DFT results

## RhNi3 [P63/mmc, #194], (0001) slab, 4.1 Å thick film
r²SCAN results
surface energy γ: 1.98 J m-2

## Fe [R-3m, #166], (0001) slab, 3.9 Å thick film
r²SCAN results
surface energy γ: 2.93 J m-2
measured: Fe (Im-3m): mean surface energy = 2 J/m² (rounded value)

## VCrFeSi [F-43m], (110) surface, 6.0 Å film
PBEsol results
surface energy γ: 2.71 J m-2

## V2Fe3Al [P4/mmm, #123], (110) slab, 8.0 Å thick film
PBEsol results
surface energy γ: 2.72 J m-2